Computed values

formula	space group	system	functional	remark	result
Mo₃Fe₃Ge₂	Pmmm	-1.5% axial strain in the [100] direction	DFT-PBE	-	mean atomic volume 13.8 Å3/atom
α-GeS	-	+1.2% isotropic strain within the (100) plane	DFT (LDA)	without LO-TO splitting	highest phonon wavenumber at q = 0 (without LO–TO splitting) 309 1/cm